Compound	Space group	Case	Functional	Remark	Result
GePb2	I-4m2	(100)-oriented surface, 7.0 Å thick film	PW91	doubtful: it includes the strain energy of another functional's geometry	surface energy σ 0.4 J/m^2
Ge3C	R3m	(11-20)-oriented surface, 5.5 Å thick film	DFT-PBE	-	average nearest-neighbor distance 2.113 Å; z_max − z_min of the slab's atomic positions 4.850 Å; shortest interatomic distance 1.919 Å
ordered Mg0.5Cd0.25Zn0.25O	Amm2	(010)-oriented surface, 8.0 Å thick film	PBE+D3	-	electron affinity 4.8 eV
GaAlNP	Pmm2	Sn replacing Ga (Sn_Ga), 1 of 8 replaced	DFT (LDA)	-	substitution energy E_sub 1.3 eV